DFT results

When monoclinic zinc metavanadate (space group C2/m, #12) is calculated with HSE06, the magnetic moment is 0.00 Bohr magnetons per atom.
When cubic aluminium phosphide is calculated with HSE06, the theoretical Eg^dir is 4.16 eV, the theoretical density is 2.34 g/cm³ and the energy above the convex hull of competing phases is -567 meV atom⁻¹. In the lab, it shows a smallest direct gap of 3.63 eV (zincblende, at zone centre, extrapolated to 0 K) and a density of 2.4 g/cm³ (cubic, 300 K).
When monoclinic Sc5NbN6 (space group C2/m, #12) is calculated with r2SCAN, the average volume per atom is 11.2 A^3/atom.
We ran r2SCAN0 on Ca16Zr15MoO48 (space group P-1) and found that its theoretical density is 4.71 g/cm³ and its energy above the convex hull of competing phases is 1 meV atom⁻¹.
When orthorhombic CaCoO2(221) surface (space group Cmcm, #63) is calculated with r2SCAN, the surface formation energy is 0.82 J/m2.
We ran r2SCAN+rVV10 on Li4MgAl (space group Immm) and found that its G-modulus is 22 GPa and its modulus of elasticity in tension is 52 GPa.
We ran r2SCAN+rVV10 for the defects, against the other code's G0W0 band edges on monoclinic Al2Ge2O7 (space group C2/c, #15) and found that its p-type pinning level above the G0W0 valence band edge is 2.76 eV and its depth of the n-type pinning level below the G₀W₀ quasiparticle CBM is 1.76 eV.
We ran r2SCAN on tetragonal ScPd4Au4(001) surface (space group I4/mmm, #139) and found that its surface formation energy is 1.43 J/m2.
We ran r2SCAN on monoclinic TaPt3 (space group P2_1/m, #11) and found that its G-modulus is 111 GPa and its modulus of elasticity in tension is 294 GPa.
When the neutral point defect V_S in tetragonal CuHg2AlS4 (space group I-4, #82) (sulfur-rich environment) is calculated with r2SCAN, the ΔEf is 2.08 eV.
When BaYb2O4 (space group Pnma) is calculated with r2SCAN (remark: the magnetic order is undecided), the largest site-resolved magnetic moment is 0.92 Bohr magnetons, the saturation magnetization is 0.22 T and the energy of the lowest non-ferromagnetic order relative to the ferromagnetic state is 0.0 meV per magnetic atom.
We ran r2SCAN on orthorhombic Sr3Pd2Bi3(170) surface (space group Cmcm, #63) and found that its surface formation energy is 0.57 J/m2.
When the point defect Al_i in orthorhombic ordered MgGe0.5Si0.5N2 (space group Pmn2_1, #31) is calculated with r2SCAN, against HSE06's band edges, the min(ET − EV, EC − ET) for the deepest defect level is 1.86 eV.
When rhombohedral NiGe(BO3)2 (space group R-3, #148) is calculated with r2SCAN+U, the average volume per atom is 8.6 A^3/atom.
We ran r2SCAN on rhombohedral Hf3FeCo8 (space group R-3m, #166) and found that its formation energy is -0.20 eV per atom.
We ran DD-RSH-CAM with spin-orbit coupling on NaYTe2 (space group R-3m) and found that its theoretical excess of the smallest direct bandgap over the fundamental bandgap at the DD-RSH-CAM level is 1.15 eV.